Crystal  Symmetry  System  Functional  Remark  Result  experimental value
Ga2Zr3Sc  P-4m2  -  vdW-DF-C09  -  theoretical bandgap energy 0.0 eV  -
Ru3Ge2  P-3m1  -  HSE06  -  lowest optical phonon frequency at Γ (imaginary shown as negative) -44.36 cm-1  -
K2RbBiF6  R3  -  PBEsol  -  mean atomic volume 21 Å³ per atom  -
Ba2CuO2F  R-3m  -  HSE06  -  lowest optical phonon frequency at Γ (imaginary shown as negative) 43.39 cm-1  -
HgLaSbO  P4/nmm  -  LDA  -  electronic DOS in a window of about ±0.2 eV centered on the Fermi energy 0.098 states/eV per atom  -
α′-gallium sesquisulfide  Cc  -  GLLB-SC  -  theoretical Eg^dir 3.404 eV  band gap 2.8 eV
GaBP2  R3m  +3% biaxial strain in the (0001) plane  LDA  -  mean atomic volume 16 Å³ per atom  -
Al2Co2Ge  P-3m1  -  HSE06  -  lowest optical phonon frequency at Γ (imaginary shown as negative) 164.3 cm-1  -
MgLuNO  P4/mmm  (110)-plane biaxial strain: +2%  r²SCAN  -  mean atomic volume 12 Å³ per atom  -
AlB2-type BaGa2  P6/mmm  -  r²SCAN  -  ρ 5.306 g/cm3; ⟨dNN⟩ 2.901 Å; lattice parameter along the a axis 4.401 Å; c 5.164 Å; average distance from the Ga site to its 10 nearest neighbors 3.376 Å  a = 4.429, c = 5.076 Å (AlB2 type)
AgGaTe2  I-42d  -2.25% uniaxial strain along [110]  r²SCAN  without LO-TO splitting  highest phonon wavenumber at q = 0 (without LO–TO splitting) 203 cm-1  -
NiCuTa  P63/mmc  -  PBEsol  -  ρ0 × λ (∥ c) 5.858 10⁻¹⁶ Ω m²  -